DFT results

As incorporated on the O sublattice (site 3 of 8) in SiO2 (silicon dioxide) in P1, #1 (1 out of 16) was studied in WC, where its net spin moment of the cell equals 1 μB and its largest spin moment on one atom equals 0.324 μB.
Pb incorporated on the Ti sublattice (next to 1 C and 5 N) in Hf2Ti6CN7 in I4/mmm, #139 (1 out of 12) was studied in PBEsol, where its lattice constant a equals 6.173 Å, its lattice constant c equals 8.766 Å, its mean distance from the doped site to its 6 nearest neighbours equals 2.345 Å and its change in volume per atom equals 4.350 %.
Within PBEsol+D3(BJ), normal spinel magnesium orthostannate is found to have a calculated band gap of 1.84 eV.
Within PBE, N incorporated on the B sublattice in YB2C2 in C2/m, #12 (1 out of 12) is found to have a substitution energy of 3.42 eV.
MnCoBi4 in P2/m was studied in PBE, where its volume equals 24.9 Å³/atom.
A freestanding sheet of WMoS3Te in Pmn21, #31 (layer count 2) was studied in LDA, where its calculated band gap equals 0.63 eV.
NbMoSi3C5 in Cm, #8 was studied in r²SCAN, where its formation energy equals 0.16 eV/atom.
A neutral Zr vacancy (15-fold site) in Zr6P2O in C2/m (27-atom cell) was studied in LDA, where its density of states within about 0.4 eV of the Fermi level equals 0.644 states/eV per atom.
Within PBEsol, TiVCN in P4/mmm, #123 is found to have a volume of 9.0 Å³/atom.
ordered Sc0.5In0.5N in R-3m, #166 was studied in PBE, where its calculated band gap equals 1.85 eV.
an ordered Sc0.5Al0.5N(10-10) slab in R-3m, #166 (t_film = 3.5 Å) was studied in PBE, where its ionization potential equals 4.13 eV.
Within PBE, B incorporated on the Si sublattice (site 1 of 2) in 4H-carborundum (1 out of 16) (remark: doubtful: it includes the strain energy of another functional's geometry) is found to have a substitution energy of 2.36 eV.
a TiCo2Al(110) slab in P4/mmm, #123 (t_film = 6.2 Å) was studied in PBE, where its mean distance to the nearest neighbour equals 2.460 Å, its distance between the film's outermost nuclei equals 4.323 Å and its shortest distance between two atoms equals 2.384 Å.
A freestanding sheet of NbW3Te3SSe4 was studied in LDA (remark: doubtful: it includes the strain energy of another functional's geometry), where its formation energy equals -0.46 eV/atom.
A freestanding sheet of CdI2-type hafnium(IV) selenide (number of layers: 1) was studied in HSE06@PBE, where its calculated band gap equals 1.44 eV. In experiments on bulk HfSe2 (P-3m1), the band gap is 1.13 eV.
Sn incorporated on the Ge sublattice in GeSi5 in P-1, #2 (1 out of 4) was studied in PBE, where its substitution energy equals 0.58 eV.